Calculated properties

Crystal  System  Method  Remark  Elastic constant C11 [GPa]  Elastic constant C12 [GPa]  Elastic constant C13 [GPa]  Elastic constant C33 [GPa]  Elastic constant C44 [GPa]
wurtzite GaN:Sc with 16.7% cation substitution and Sc columns running along the c axis  stress-free, Ga40Sc8N48 cell, single domain  r2SCAN meta-GGA  not checked against measurements  317  139  110  318  87